Simulation summary

r2SCAN+U+rVV10 gives K2MnI2Br2 (C2/m) a minimum manganese–bromine bond distance d_min of 2.58 angstrom, a minimum manganese–iodine bond distance d_min of 3.01 angstrom and a minimum potassium–bromine bond distance d_min of 3.17 angstrom. r2SCAN+rVV10 predicts that hexagonal FrScPo2 (P63/mmc) has a minimum scandium–polonium bond distance d_min of 3.05 angstrom and a minimum francium–polonium bond distance d_min of 3.87 angstrom.